First-principles data

Compound	System	Functional	Remark	O 1s BE shift (initial state only) vs. mean O BE of the defect-free film [eV]	O 1s binding energy shift in the initial-state approximation, relative to the same atom without the defect [eV]
amorphous In-Ga-Zn oxide (In:Ga:Zn = 1:3:2)	O atom (bonded to 1 Ga and 2 Zn; 3.47 Å from the defect) at interstitial H (charge -1; as a hydroxyl; nearest metals Zn at 2.4 Å, Ga at 2.4 Å, In at 2.7 Å, Zn at 2.8 Å and Zn at 2.8 Å)	DFT-r2SCAN	not checked against measurements; a learned potential made the glass; metals trap two of the electrons, and in HSE06 such forms are almost never as stable as charge +1; without the cell's charged background, about 0.2 eV higher per unit of positive charge; with the core hole its sign may differ	0.39	0.10